Calculated properties

| Formula | Symmetry | experimental value | Functional | E_form [eV per atom] |
|---|---|---|---|---|
| LaCu5Al3 | Cmcm | - | r²SCAN | -0.25 |
| OsO₂F | C222₁, #20 | - | r²SCAN | -1.33 |
| CsCuCl2 | P3221 | - | r2SCAN+rVV10 | -1.47 |
| RbCo₂TeO₆ | P312, #149 | - | r2SCAN+rVV10 | -1.40 |
| LuFe₂O₄ | Cm, #8 | - | r2SCAN+U | -2.40 |
| Ba₅Mo₂Tc₂O₁₅ | P-3m1, #164 | - | r2SCAN+U | -2.62 |
| TbNi₂Sb₂ | P4/nmm, #129 | - | r²SCAN | -0.61 |
| Ba₂TeO₃ | Imm2, #44 | - | r2SCAN+rVV10 | -2.23 |
| W₂Os₅SiB₂ | P4/mbm, #127 | - | GGA-PBE | -0.23 |
| Ti₅Be₂B₄ | P-4m2, #115 | - | r²SCAN | -0.67 |
| Ti2V3Cu | R-3m | - | GGA-PBEsol | 0.00 |
| CoTcI6 | R3 | - | r2SCAN+U+rVV10 | -0.25 |
| SrSO₄·H₂O | C2/c, #15 | - | r2SCAN+rVV10 | -1.93 |
| Cs₂CoMnCl₆ | P-3m1, #164 | - | r2SCAN+U+rVV10 | -1.80 |
| FeVO₃ | R-3, #148 | - | HSE | -2.27 |
| ilmenite NiMnO₃ | - | - | PBE+U | -1.54 |
| RbBeSbF₆ | P2₁, #4 | - | r²SCAN | -2.97 |
| Ag₃TaSe₄ | I-42m, #121 | - | vdW-DF-cx | -0.31 |
| NaLi2Mg3N3 | I-4m2 | - | r²SCAN | -0.57 |
| FrPbI₃ | Pnma, #62 | - | r2SCAN+rVV10 | -1.15 |
| Rb₂BaW₂O₈ | R-3m, #166 | - | r²SCAN | -2.60 |
| Ca₂YbTaO₆ | P2₁/c, #14 | - | r²SCAN | -3.38 |
| Ba2SiP4 | I-42d | - | r²SCAN | -0.96 |
| Sr₂Br₃ | P6₃mc, #186 | - | HSEsol | -2.09 |
| KLaCd₂S₄ | R-3m, #166 | - | r2SCAN+rVV10 | -1.45 |
| AgCd | Immm, #71 | AgCd (Pm-3m): formation enthalpy = -10.9 kJ/mol (298 K) | r²SCAN | 0.01 |
| rhombohedral CsGeBr3 | R3m | - | r²SCAN | -1.24 |
| ordered Hg₀.₅Zn₀.₅O | I-4m2, #119 | - | r²SCAN | -0.90 |
| Tl2PtI6 | P21/c | - | r2SCAN+rVV10 | -0.45 |
| WMoOBr₃Cl₄ | P1, #1 | - | r2SCAN+rVV10 | -1.15 |
| Gd2HfTaN4 | P2/m | - | GGA-PBE | -1.50 |
| HfGeBr₆ | P312, #149 | - | HSE06+D3 | -1.19 |